Sr4TiTa3O12 (space group #123) by DFT (r2SCAN) -> elastic shear modulus 98 GPa, Young's modulus 251 GPa
ordered Ni3Ge0.5Si0.5 (space group #225) by DFT (r2SCAN) -> elastic shear modulus 109 GPa, Young's modulus 282 GPa
CaZrTa2O2N4 (space group #1) by DFT (r2SCAN) -> elastic shear modulus 86 GPa, Young's modulus 225 GPa
Zr3B4Se (space group P-6m2) by DFT (PBEsol) -> elastic shear modulus 178 GPa, Young's modulus 417 GPa
lanthanum oxyiodide (LaOI) (space group #129) by DFT (r2SCAN) -> elastic shear modulus 17 GPa, Young's modulus 41 GPa
barium metaniobate (BaNb2O6) (space group #160) by DFT (r2SCAN) -> elastic shear modulus 36 GPa, Young's modulus 99 GPa
Sc2GaN3 (space group #36) by DFT (r2SCAN) -> elastic shear modulus 66 GPa, Young's modulus 174 GPa
MgRh3Zn2 (space group #164) by DFT (PBEsol) -> elastic shear modulus 76 GPa, Young's modulus 199 GPa
ordered MgSn0.5Ge0.5N2 (space group #31) by DFT (r2SCAN) -> elastic shear modulus 78 GPa, Young's modulus 198 GPa
ordered AlSb0.25As0.75 (space group #215) by r²SCAN+rVV10 -> elastic shear modulus 41 GPa, Young's modulus 102 GPa
TiV2Cl6 (space group #162) by r²SCAN+U+rVV10 -> elastic shear modulus 14 GPa, Young's modulus 34 GPa
CdSb2Te4 (space group #166) by r²SCAN+rVV10 -> elastic shear modulus 17 GPa, Young's modulus 43 GPa